Simulation summary

1. Ac2OsO6 (P21/c), 189Os Mössbauer spectrum: r2SCAN meta-GGA quadrupole coupling (Os) -10.35 mm/s, field gradient Vzz (Os) -14.5 ×10²¹ V/m², field gradient's asymmetry (Os) 0.89
2. ordered Sn0.25Ge0.5Si0.25 (I-42d, tetragonal): r2SCAN meta-GGA hole polaron mass 0.24 m_e